{"compound": "α-cristobalite SiO₂(101) surface with 4.9 single silanol groups per nm²", "system": "O atom (in C4H13N2O3Si; bonded to 2 O) of the adsorbed product of the step O-SiH(NMe2)2* + O3 → O-Si(NMe2)2(OOOH)* (earlier: SiH(NMe2)3 binds at O-H and loses NMe2 as HNMe2), surface concentration Γ = 0.61 nm⁻²", "method": "HSE06 ΔSCF on r2SCAN+rVV10 geometries", "remark": "its lab check passed, but had no case like this; the product may have lower forms; less sure, as electrons probably drifted into a level that the hole pulls down", "core-level O 1s binding energy (from the vacuum level of the adsorbate-free surface, calibrated to one measured line) [eV]": 540.95, "core-level O 1s binding-energy shift (relative to the substrate's own line) [eV]": 3.00}
{"compound": "bare (0001)-oriented slab of hexagonal La₂O₃", "system": "surface O atom (bonded to 3 La, and to Si of the adsorbate; 0.5 Å above the adsorbate-free surface's top heavy atom) beside reacted SiHMe3 (split into C3H9Si (on O) and H (on La)), surface concentration Γ = 0.83 nm⁻²", "method": "r2SCAN ΔSCF on r2SCAN+rVV10 geometries", "remark": "its lab check passed, but had no case like this; other products may be lower; a little less sure, as it converged slowly", "core-level O 1s binding energy (from the vacuum level of the adsorbate-free surface, calibrated to one measured line) [eV]": 535.10}
{"compound": "bare cubic TaN(100), distorted", "system": "O atom (in OS; bonded to S, and to Ta of the surface) of reacted SOCl2 (split into OS (on Ta) and 2 × Cl (on Ta)), coverage 0.65 per nm²", "method": "PBEsol ΔSCF on r2SCAN+rVV10 geometries", "remark": "its lab check passed, but had no case like this; the thin slab distorts; the surface is metastable, as it has a lower form; the slab is probably too thin, so it may be 0.4 eV off; other products may be lower", "core-level O 1s binding energy (from the Fermi level, calibrated to one measured line) [eV]": 530.91}
{"compound": "hydroxylated anatase TiO₂(001) slab with 4.7 terminally bound OH per nm² of surface", "system": "surface O atom (bonded to 2 H and Ti; donating an H bond to Br, donating an H bond to O; 0.1 Å above the adsorbate-free surface's top heavy atom) beside reacted HBr (split into Br (with no bond to the surface) and H (on O)), surface concentration Γ = 0.78 nm⁻²", "method": "HSE06 ΔSCF on r2SCAN+rVV10 geometries", "remark": "its lab check passed, but had no case like this; the real surface's full reconstruction is left out; other products may be lower", "core-level O 1s binding energy (from the vacuum level of the adsorbate-free surface, calibrated to one measured line) [eV]": 537.51, "core-level O 1s binding-energy shift (relative to the substrate's own line) [eV]": 1.75}
{"compound": "hydroxylated (1̄11) surface of monoclinic ZrO₂ with 4.5 bridging OH groups per nm²", "system": "surface O atom (bonded to 3 Zr, and to Si of the adsorbate; 0.9 Å below the adsorbate-free surface's top heavy atom) beside the adsorbed product of the step O-H* + SiH2Cl2 → O-SiH2Cl* + HCl, surface concentration Γ = 0.75 nm⁻²", "method": "PBEsol ΔSCF on r2SCAN+rVV10 geometries", "remark": "its lab check passed, but had no case like this; the product may have lower forms", "core-level O 1s binding energy (from the vacuum level of the adsorbate-free surface, calibrated to one measured line) [eV]": 535.42, "core-level O 1s binding-energy shift (relative to the substrate's own line) [eV]": 0.59}
{"compound": "am-Al₂O₃ with a surface OH concentration of 7.2 per nm²", "system": "surface O atom (bonded to Al, and to Ti of the adsorbate; 0.1 Å below the adsorbate-free surface's top heavy atom) beside the adsorbed product of the step O-H* + TiCl4 → O-TiCl3* + HCl, surface concentration Γ = 0.90 nm⁻²", "method": "PBEsol ΔSCF on r2SCAN+rVV10 geometries", "remark": "its lab check passed, but had no case like this; one small patch, and a learned potential made the glass; the surface is metastable, as it has a lower form; the product may have lower forms", "core-level O 1s binding energy (from the vacuum level of the adsorbate-free surface, calibrated to one measured line) [eV]": 536.03, "core-level O 1s binding-energy shift (relative to the substrate's own line) [eV]": -0.02}
{"compound": "a-Si₃N₄ with 4.3 F/nm² and 4.3 NH/nm²", "system": "O atom (bonded to N of the surface) of reacted O3 (split into O (on N) and O2 (on Si)), surface concentration Γ = 0.86 nm⁻²", "method": "PBEsol ΔSCF on r2SCAN+rVV10 geometries", "remark": "its lab check passed, but had no case like this; one small patch, and a learned potential made the glass; the surface is metastable, as it has a lower form; other products may be lower; less sure, as electrons probably drifted into a level that the hole pulls down", "core-level O 1s binding energy (from the vacuum level of the adsorbate-free surface, calibrated to one measured line) [eV]": 537.64}
{"compound": "dimerized (100) face of Si₀.₅Ge₀.₅, each dimer carrying OH on its silicon atom and H on its germanium atom, with the OH groups zigzagging from side to side along the row", "system": "surface O atom (bonded to H and Si, and to Hf of the adsorbate; donating an H bond to O; 0.2 Å above the adsorbate-free surface's top heavy atom) beside intact adsorbed Hf(NMe2)4, surface concentration Γ = 0.82 nm⁻²", "method": "PBEsol ΔSCF on r2SCAN+rVV10 geometries", "remark": "its lab check passed, but had no case like this; one random arrangement of the alloy; at best metastable, as a reacted form is lower", "core-level O 1s binding energy (from the vacuum level of the adsorbate-free surface, calibrated to one measured line) [eV]": 536.33}
{"compound": "SnO₂(110) (rutile), hydroxylated, with 4.7 terminal OH/nm² and 4.7 bridging OH/nm²", "system": "surface O atom (bonded to Sn, and to Si of the adsorbate; accepting an H bond from O; level with the adsorbate-free surface's top heavy atom) beside the adsorbed product of the step O-H* + Si2Cl6 → O-Si(SiCl3)Cl2* + HCl (SiCl3 = trichlorosilyl), surface concentration Γ = 0.78 nm⁻²", "method": "PBEsol ΔSCF on r2SCAN+rVV10 geometries", "remark": "its lab check passed, but had no case like this; the product may have lower forms", "core-level O 1s binding energy (from the vacuum level of the adsorbate-free surface, calibrated to one measured line) [eV]": 536.24, "core-level O 1s binding-energy shift (relative to the substrate's own line) [eV]": 0.30}
{"compound": "amorphous SiO₂ layer between (001)-oriented TaN electrodes with an additional 4.0 oxygen atoms per square nanometre", "system": "added O atom (bonded to 4 Ta at 2.04 to 2.10 Å; 3.3 Å into the electrode from the electrode's outer plane) at interstitial O (3.3 Å into the electrode from the electrode's outer plane) in a stack", "method": "PBEsol ΔSCF on r2SCAN geometries", "remark": "atoms' shifts narrowly missed their lab check; one small model of the interface; includes a wider rearrangement of the stack", "core-level O 1s binding energy (from the Fermi level, calibrated to one measured line) [eV]": 531.47}
{"compound": "bare (111)-oriented platinum surface", "system": "O atom (bonded to H and C; donating an H bond to O) of intact adsorbed hexafluoroacetylacetone (enol), surface concentration Γ = 0.94 nm⁻²", "method": "RPBE ΔSCF on r2SCAN+rVV10 geometries", "remark": "its lab check passed, but had no case like this", "core-level O 1s binding energy (from the Fermi level, calibrated to one measured line) [eV]": 531.99}
{"compound": "Ge(100)-(2×1) with every dimer capped by one OH and one H, the OH groups aligned on one side of the row", "system": "surface O atom (bonded to Ge, and to Zr of the adsorbate; level with the adsorbate-free surface's top heavy atom) beside the adsorbed product of the step O-H* + ZrCp(NMe2)3 → O-Zr(C5H5)(NMe2)2* + HNMe2, surface concentration Γ = 0.78 nm⁻²", "method": "PBEsol ΔSCF on r2SCAN+rVV10 geometries", "remark": "its lab check passed, but had no case like this; the product may have lower forms", "core-level O 1s binding energy (from the vacuum level of the adsorbate-free surface, calibrated to one measured line) [eV]": 534.75}